KSr$_4$(BO$_3$)$_3$ (#40) by r2SCAN meta-GGA (remark: signs depend on the cell's orientation) => clamped-ion electro-optic coefficient r$_{42}$ 0.35 pm/V, clamped-ion electro-optic coefficient r$_{23}$ 0.37 pm/V, clamped-ion electro-optic coefficient r$_{51}$ -0.11 pm/V, clamped-ion electro-optic coefficient r$_{13}$ -0.12 pm/V, clamped-ion electro-optic coefficient r$_{33}$ -0.09 pm/V